Calculated properties

crystal & symmetry & case & functional & remark & surface energy per unit area [J/m^2] \\
\hline
Tl2CdBr2Cl2 & I4/mmm & (103) surface & r2SCAN+rVV10 & perhaps lowered by a distortion & 0.3 \\